[PET-OMAD-S (machine-learned potential)] ZrSiS [P4/nmm], (100) surface, 5.3 Å film: surface energy = 1.87 J/m2
[PBEsol] Sr-Ca-Mg-Pb compound SrCa2MgPb2 [Pmn21, orthorhombic], (100) surface plane, 5.1 Å thick (remark: doubtful: it includes the strain energy of another functional's geometry): surface energy = 0.60 J/m2
[PW91] Cu-Al compound Cu2Al3 [P-3m1, trigonal], (0001) surface plane, 5.0 Å thick (remark: doubtful: it includes the strain energy of another functional's geometry): surface energy = 1.10 J/m2
[revPBE] diaspore (HAlO2) [Pnma], (010) surface, 7.1 Å film (remark: doubtful: it includes the strain energy of another functional's geometry): surface energy = 1.41 J/m2; vs lab value: HAlO2 (boehmite, Cmcm): mean surface energy = 0.5 J/m² (surface enthalpy)
[LDA] millerite (NiS) [R3m, rhombohedral], (11-20) surface plane, 18.8 Å thick: surface energy = 1.04 J/m2
[r2SCAN] CaAlAs (calcium aluminum arsenide) [P3m1, trigonal], (11-20) surface plane, 9.9 Å thick (remark: doubtful: it includes the strain energy of another functional's geometry): surface energy = 0.76 J/m2
[PET-OMat-S (machine-learned potential)] ordered HgSe0.5Te0.5 [P3m1, trigonal], (11-20) surface plane, 6.6 Å thick: surface energy = 0.08 J/m2
[LDA (VWN)] MnCu5 [P2/m], (001) surface, 19.0 Å film (remark: doubtful: it includes the strain energy of another functional's geometry): surface energy = 1.75 J/m2
[r2SCAN] Ga2NP [P3m1, trigonal], (11-20) surface plane, 7.0 Å thick: surface energy = 0.41 J/m2
[PET-MAD-S 1.6 (machine-learned potential)] FeSi-type OsSi, (001) surface plane, 9.6 Å thick: surface energy = 3.13 J/m2
[r²SCAN+D4] orthorhombic CdP2, (010) surface plane, 11.0 Å thick (remark: doubtful: it includes the strain energy of another functional's geometry): surface energy = 0.89 J/m2
[rigid-ion Morse (force field)] ordered Mg0.75Zn0.25O [P4/mmm, tetragonal], (110) surface plane, 6.4 Å thick: surface energy = 1.08 J/m2
[PBE] quartz-type GeO2, (0001) surface plane, 11.4 Å thick: surface energy = 0.49 J/m2
[RPBE] alpha-PbF2 [Pnma, orthorhombic], (001) surface plane, 3.9 Å thick (remark: doubtful: it includes the strain energy of another functional's geometry): surface energy = 0.07 J/m2
[SevenNet-0 (machine-learned potential)] Si2CGe [P63mc, hexagonal], (10-10) surface plane, 11.8 Å thick: surface energy = 0.40 J/m2
[SevenNet-0 (machine-learned potential)] NaInF4 (sodium indium fluoride) [R-3m, rhombohedral], (11-20) surface plane, 7.8 Å thick: surface energy = 0.32 J/m2
[PBEsol] B1 HfC, (001) surface plane, 13.9 Å thick: surface energy = 1.96 J/m2; vs lab value: HfC (phase not stated): mean surface energy = 2.13 J/m² (1723 K, multiphase equilibrium)
[r2SCAN] rutile TiO2 [P42/mnm], (100) surface, 6.9 Å film (remark: doubtful: it includes the strain energy of another functional's geometry): surface energy = 1.06 J/m2; vs lab value: TiO2 (rutile, P42/mnm): mean surface energy = 2.2 J/m² (surface enthalpy)
[PBEsol] ScTaO4 (scandium tantalum oxide) [I-4m2, tetragonal], (100) surface plane, 7.8 Å thick: surface energy = 0.83 J/m2
[PET-OMat-S (machine-learned potential)] Ti-Cu-Al compound Ti3Cu2Al [Pmmn, orthorhombic], (010) surface plane, 8.3 Å thick: surface energy = 1.94 J/m2
[SevenNet-l3i5 (machine-learned potential)] W4Mo [Fmmm], (010) surface, 4.5 Å film: surface energy = 3.18 J/m2
[PBE] GaAl4As4Sb [R3m], (11-20) surface, 8.2 Å film (remark: doubtful: it includes the strain energy of another functional's geometry): surface energy = 0.59 J/m2
[PET-MAD-S 1.6 (machine-learned potential)] Li2Ba2CS [P-6m2, hexagonal], (11-20) surface plane, 4.1 Å thick: surface energy = 0.37 J/m2
[MACE-MPA-0 (machine-learned potential)] B2 CoBe, (110) surface plane, 10.9 Å thick: surface energy = 2.70 J/m2
[vdW-DF-cx] Ge2N2O [Cmc21, orthorhombic], (110) surface plane, 19.7 Å thick (remark: doubtful: it includes the strain energy of another functional's geometry): surface energy = 1.44 J/m2
[PBE] Co-Ni-Al compound CoNi2Al3 [P-3m1, trigonal], (10-10) surface plane, 10.5 Å thick (remark: doubtful: it includes the strain energy of another functional's geometry): surface energy = 2.15 J/m2
[PET-OMAD-S (machine-learned potential)] WAs (tungsten arsenide) [P63mc, hexagonal], (10-10) surface plane, 7.9 Å thick: surface energy = 0.16 J/m2
[PBE] Mo-Pb compound MoPb2 [P6422, hexagonal], (0001) surface plane, 12.6 Å thick (remark: doubtful: it includes the strain energy of another functional's geometry): surface energy = 0.51 J/m2
[LAK] Li2ZrF6 (lithium zirconium fluoride) [P-31m, trigonal], (10-10) surface plane, 17.2 Å thick (remark: doubtful: it includes the strain energy of another functional's geometry): surface energy = 0.45 J/m2
[PET-OMat-S (machine-learned potential)] CdZnSSe [R3m], (11-20) surface, 4.0 Å film: surface energy = 0.18 J/m2
[r2SCAN] ordered Ta0.5Nb0.5As2 [Cm, monoclinic], (010) surface plane, 6.7 Å thick: surface energy = 1.68 J/m2
[PBEsol] WC-type MoC, (11-20) surface plane, 4.3 Å thick: surface energy = 3.77 J/m2